Simulation summary

Calculations on the (110) face of ZrAu2Al (space group Fm-3m) (slab thickness = 9.3 Å) with r²SCAN+SOC yield a density of states N(E) averaged over approximately E_F ± 0.2 eV of 0.594 states/eV per atom.